Calculations on ordered Sn0.2Si0.8C [Imm2] with GGA-PBEsol yield an electron effective mass m* of 0.29 mₑ.

Calculations on BTeF [P3m1] with r2SCAN+D3(BJ) (remark: doubtful) yield an electron effective mass m* of 0.36 mₑ.

Calculations on Ca4AsSe2Cl [I4/mmm] with MVS (remark: doubtful) yield an electron effective mass m* of 0.42 mₑ.

Calculations on Cd2P2O7 [C2/m] with LDA yield an electron effective mass m* of 0.41 mₑ.

With GGA-PBEsol, we obtain for LiTiPdIn [F-43m] an electron effective mass m* of 1.77 mₑ.

With GGA-PBEsol, we obtain for titanium orthosilicate [Pnc2] an electron effective mass m* of 2.28 mₑ.

Calculations on YTl2InCl6 [R3] with GGA-PBEsol (remark: doubtful) yield an electron effective mass m* of 0.95 mₑ.

With rVV10, we obtain for CuC2NH2I [P-1] (remark: doubtful) an electron effective mass m* of 1.84 mₑ.

Calculations on BeHg3S4 [P-43m] with rSCAN yield an electron effective mass m* of 0.11 mₑ.

Calculations on Mg2AgGaTe4 [I-42m] with LDA yield an electron effective mass m* of 0.12 mₑ.

Calculations on CdGaSbTe [R3m] with r²SCAN (remark: doubtful: the gap is so narrow that the bands may be inverted) yield an electron effective mass m* of 0.02 mₑ.

Calculations on Be3HgS2Se2 [Fmm2] with GGA-PBEsol yield an electron effective mass m* of 0.26 mₑ.

Calculations on Cd4S3O [P-43m] with r2SCAN+rVV10 yield an electron effective mass m* of 0.11 mₑ.

With PBEsol+D3, we obtain for KHg2InSe4 [I222] an electron effective mass m* of 0.21 mₑ.

Calculations on SrCaSF2 [P4/mmm] (2 + 2 superlattice) with r²SCAN yield an electron effective mass m* of 0.70 mₑ.

With LDA, we obtain for ScSbSe3 [P21/m] (remark: doubtful: it relaxed to a cell whose proportions differ from the given one's by over 8%) an electron effective mass m* of 0.58 mₑ.

With r²SCAN, we obtain for Li2HgSiS2Se2 [Fmm2] an electron effective mass m* of 0.22 mₑ.

With optB88-vdW, we obtain for Hf3SSe5 [R3] an electron effective mass m* of 0.48 mₑ.

With r2SCAN+SOC, we obtain for Fr2KYBr6 [Fm-3m] (remark: doubtful) an electron effective mass m* of 0.78 mₑ.

With AM05, we obtain for Zn2Ga2O5 [R3m] an electron effective mass m* of 0.20 mₑ.

With r²SCAN, we obtain for CaCAs2 [R-3m] an electron effective mass m* of 0.95 mₑ.

With GGA-PBEsol, we obtain for Ag2MnZrSe4 [Fmm2] an electron effective mass m* of 1.04 mₑ.

With GGA-PBEsol, we obtain for BaSr2WO6 [C2/m] an electron effective mass m* of 0.84 mₑ.

Calculations on calcium disulfide [C2/c] with GGA-PBEsol (remark: doubtful) yield an electron effective mass m* of 0.25 mₑ.

Calculations on YGaO3 [Pcca] with GGA-PBEsol yield an electron effective mass m* of 0.37 mₑ.

With OFR2, we obtain for LiZn2AlSe4 [I-4] an electron effective mass m* of 0.18 mₑ.

With GGA-PBEsol, we obtain for ordered In0.6Ga0.4P [I-4m2] an electron effective mass m* of 0.07 mₑ.

With rSCAN, we obtain for CdGe2ZnO4 [Pm] (remark: doubtful) an electron effective mass m* of 0.64 mₑ.

With HSE, we obtain for B2Al4AsSb5 [P3m1] an electron effective mass m* of 0.11 mₑ.

With GGA-PBEsol, we obtain for K4NaAg3O4 [I-42m] an electron effective mass m* of 0.24 mₑ.

With GGA-PBEsol, we obtain for Cu3VS3Se [R3m] an electron effective mass m* of 1.60 mₑ.

With r2SCAN+rVV10, we obtain for Na2SiTeO6 [R3] an electron effective mass m* of 0.53 mₑ.